Compound, Symmetry, System, Functional, Result
Y2ScAlO6, P-6m2, +0.5% biaxial strain in the (0001) plane, GGA-PBE, calculated band gap 3.15 eV
Sb, "Pm-3m, No. 221", -, r2SCAN+D3(BJ), mean Fermi velocity 16.73 10⁵ m/s